First-principles data

formula & space group & theory & lightness in the CIE L*a*b* color space & CIELAB a* & yellowness (b*) & CIELAB chroma C* \\
\hline
AuCu2Rh & P4/mmm, #123 & r²SCAN & 84 & -1 & 4 & 4 \\
Ag5Ba2Ge3 & P-4m2, #115 & r²SCAN & 81 & -2 & 4 & 5 \\
FePdO4 & I41md & r2SCAN+U & 66 & 1 & -2 & 2 \\
Ga3Ir2RhTi3 & P-62m, #189 & r²SCAN & 80 & -2 & 4 & 4 \\
Mg2Pt3Sn2 & R3m & r²SCAN & 78 & 2 & 15 & 15 \\
Cs3Cu8Se6 & C2/m, #12 & r²SCAN & 58 & -3 & 2 & 3 \\
Ir5NbTi6 & Immm, #71 & r²SCAN & 82 & -2 & 7 & 7 \\
FeNi5Cu2 & I4/mmm & r²SCAN & 86 & 1 & 4 & 4 \\
TlCuSn2S4 & Cmcm & r²SCAN & 59 & 2 & -9 & 9 \\
Au3Ca2Ga6 & P-62m, #189 & r²SCAN & 81 & 2 & 2 & 3 \\
CaPt5Sn2 & Immm & r²SCAN & 83 & -2 & 5 & 5 \\
AlCoIrV & F-43m, #216 & r²SCAN & 79 & -3 & -8 & 9 \\
LaSi3Ti & P63/mmc, #194 & r²SCAN & 74 & 2 & -7 & 8 \\
CuFGeLa & P4/nmm, #129 & r²SCAN & 74 & -10 & 4 & 11 \\
InIr5Sc6 & Immm, #71 & r²SCAN & 72 & 8 & 16 & 18 \\
Au6Zn5 & Immm, #71 & r²SCAN & 90 & 3 & 8 & 9 \\